Task: estimate the r2SCAN+U result for Sr2Mn2O5 [Pbam] (600 K).
Answer: lattice thermal conductivity along the a axis within a single 100 nm grain 2.2 W/m·K, b-axis lattice thermal conductivity of a single 100 nm grain 1.9 W/m·K and c-axis κ_ph within one 100 nm crystallite 3.1 W/m·K

Task: estimate the r²SCAN result for ScNbNi2Sn2 [R3m] (at 300 K).
Answer: lattice thermal conductivity along the a axis within a single 100 nm grain 7.2 W/m·K, b-axis lattice thermal conductivity of a single 100 nm grain 7.2 W/m·K and c-axis κ_ph within one 100 nm crystallite 6.0 W/m·K

Q: What does r²SCAN give for MgZn3(CO3)4 [R-3] (600 K)?
A: The lattice thermal conductivity along the a axis within a single 100 nm grain is 2.6 W/m·K, the b-axis lattice thermal conductivity of a single 100 nm grain is 2.6 W/m·K and the c-axis κ_ph within one 100 nm crystallite is 2.2 W/m·K.

Q: What does r2SCAN+U give for Mg2Ni2Ta2O9 [P-3c1] (at 300 K)?
A: The lattice thermal conductivity along the a axis within a single 100 nm grain is 4.7 W/m·K, the b-axis lattice thermal conductivity of a single 100 nm grain is 4.7 W/m·K and the c-axis κ_ph within one 100 nm crystallite is 3.9 W/m·K.

Task: estimate the r²SCAN result for magnesium zirconium trioxide [R-3] (300 K).
Answer: lattice thermal conductivity along the a axis within a single 100 nm grain 5.3 W/m·K, b-axis lattice thermal conductivity of a single 100 nm grain 5.3 W/m·K and c-axis κ_ph within one 100 nm crystallite 4.9 W/m·K

Q: What does r²SCAN give for Mg5CdS6 [C2/m] (600 K)?
A: The lattice thermal conductivity along the a axis within a single 100 nm grain is 1.9 W/m·K, the b-axis lattice thermal conductivity of a single 100 nm grain is 1.9 W/m·K and the c-axis κ_ph within one 100 nm crystallite is 2.0 W/m·K.

Task: estimate the r2SCAN+U result for Zn2Mn2Nb2O9 [P-3c1] (300 K).
Answer: lattice thermal conductivity along the a axis within a single 100 nm grain 1.8 W/m·K, b-axis lattice thermal conductivity of a single 100 nm grain 1.8 W/m·K and c-axis κ_ph within one 100 nm crystallite 2.0 W/m·K

Q: What does r²SCAN give for BiMgVO5 [P21/c] (600 K)?
A: The lattice thermal conductivity along the a axis within a single 100 nm grain is 1.4 W/m·K, the b-axis lattice thermal conductivity of a single 100 nm grain is 1.4 W/m·K and the c-axis κ_ph within one 100 nm crystallite is 1.5 W/m·K.